Computed values

Formula, Space group, Case, Theory, Result
TaNbMoSi6, P2, -, PBE, a 4.735 Å; unit-cell parameter b 6.568 Å; c-axis length 4.772 Å; theoretical density 6.937 g/cc; mean nearest-neighbour distance 2.564 Å; cell angle beta (conventional cell) 119.7 °
La₂WO₆, I4̄2m, (001)-plane biaxial strain: +2%, PBEsol, a 4.341 Å; c-axis length 15.87 Å; theoretical density 6.192 g/cc; mean nearest-neighbour distance 2.073 Å; shortest W nearest-neighbour distance 1.788 Å; maximum first-shell W–neighbour separation r_max 1.788 Å
Ca₂AlAsO₆, Fm3̄m, at 6 GPa, r2SCAN, a 7.323 Å; theoretical density 4.703 g/cc; mean nearest-neighbour distance 1.965 Å; average As-site bond length (6 nearest neighbors) 1.802 Å
NbBSi₂, R3m, (0001)-plane biaxial strain: -1.5%, PBEsol, a 3.072 Å; c-axis length 19.61 Å; theoretical density 4.969 g/cc; mean nearest-neighbour distance 2.276 Å; shortest Nb nearest-neighbour distance 2.281 Å; maximum first-shell Nb–neighbour separation r_max 2.700 Å
ordered W₀.₅Mo₀.₅N, Imm2, -, PBE, a 2.871 Å; unit-cell parameter b 5.749 Å; c-axis length 4.972 Å; theoretical density 12.46 g/cc; mean nearest-neighbour distance 2.172 Å; shortest W nearest-neighbour distance 2.174 Å
MgPb₂S₂Se, Imm2, (100)-plane biaxial strain: +1%, PBE, a 4.019 Å; unit-cell parameter b 6.024 Å; c-axis length 12.64 Å; theoretical density 6.316 g/cc; mean nearest-neighbour distance 2.779 Å; shortest Pb nearest-neighbour distance 2.881 Å
Ga3AlAs4, P3m1, at 3 GPa, PBE, a 4.004 Å; c-axis length 13.18 Å; theoretical density 4.861 g/cc; mean nearest-neighbour distance 2.456 Å; shortest Al nearest-neighbour distance 2.449 Å; maximum first-shell Al–neighbour separation r_max 2.459 Å
CoWP, Pnma, under uniaxial strain of +1% in the [010] direction, PBEsol, a 5.711 Å; unit-cell parameter b 3.748 Å; c-axis length 6.673 Å; theoretical density 12.73 g/cc; mean nearest-neighbour distance 2.230 Å; shortest Co nearest-neighbour distance 2.163 Å